DFT results

According to DD-PBE0 on HSE06 geometries, Ca on Hf's site next to Si on Hf's site in monoclinic HfO2 (space group P21/c) (charge -1, spin 1/2, about C1 symmetry, nucleus: Ca with 7 O at 2.19 to 2.78 Å, part of the defect, 2.78 Å from the atom with the most spin) (remark: this charge is never the stable one; the isotropic part lacks core polarization) has an A_iso(⁴³Ca) of -1.49 MHz and an anisotropic ⁴³Ca hyperfine constant b (A∥ = a + 2b) of -0.44 MHz.